Task: estimate the HSE06 result for a neutral Al-on-In antisite in InAlB2N4 [Pm] (32-atom cell).
Answer: calculated largest eigenvalue gap in the neighborhood of the Fermi level 3.933 eV and calculated energy separation between the highest filled and lowest empty states 3.933 eV

Task: estimate the HISS result for a neutral Sb self-interstitial (Sbᵢ) in LaMnSbO₆ [P312, trigonal] (27-atom supercell).
Answer: calculated largest eigenvalue gap in the neighborhood of the Fermi level 1.689 eV, calculated energy separation between the highest filled and lowest empty states 0.475 eV, net spin magnetization integrated over the cell 14 μ_B and maximum spin magnetic moment on a single atom 4.188 μ_B

Task: estimate the evGW0@r2SCAN result for MgHgZnS₃ [C2, monoclinic].
Answer: calculated largest eigenvalue gap in the neighborhood of the Fermi level 2.320 eV and calculated energy separation between the highest filled and lowest empty states 2.320 eV

Task: estimate the HSE06 result for YSc₄In₂N₇ [C2/m, monoclinic].
Answer: calculated largest eigenvalue gap in the neighborhood of the Fermi level 1.937 eV and calculated energy separation between the highest filled and lowest empty states 1.937 eV

Task: estimate the PBEsol result for CaTiGeO₅ [C2/c, monoclinic].
Answer: calculated largest eigenvalue gap in the neighborhood of the Fermi level 2.827 eV and calculated energy separation between the highest filled and lowest empty states 2.827 eV

Task: estimate the HSE06 result for potassium metaborate [R-3c, rhombohedral].
Answer: calculated largest eigenvalue gap in the neighborhood of the Fermi level 5.820 eV and calculated energy separation between the highest filled and lowest empty states 5.820 eV

Task: estimate the SOGGA result for Ba₂YbTaO₆ [I4/mmm, tetragonal] (remark: doubtful; 4f levels left out).
Answer: calculated largest eigenvalue gap in the neighborhood of the Fermi level 3.433 eV

Experiment gives ZrO2 (phase not stated) a band gap of 5.8 eV (gate oxide).
Q: What does PBEsol give for rutile-type ZrO2 [P42/mnm]?
A: The calculated largest eigenvalue gap in the neighborhood of the Fermi level is 3.592 eV and the calculated energy separation between the highest filled and lowest empty states is 3.592 eV.